Simulation summary

Task: estimate the r2SCAN meta-GGA result for tetragonal H2 Pd1 Sr1 (space group P4/mmm).
Answer: ΔHf -0.58 eV atom⁻¹

Q: What does r2SCAN meta-GGA give for HfNiIr6 (space group P4/mmm)?
A: The ΔHf is -0.34 eV atom⁻¹.

Q: What does r2SCAN meta-GGA give for Ag2TiO3 (space group C2/m)?
A: The ΔHf is -1.73 eV atom⁻¹.

Task: estimate the r2SCAN meta-GGA result for tetragonal Li3 Pb1 Pd4 (space group I4/mmm).
Answer: ΔHf -0.43 eV atom⁻¹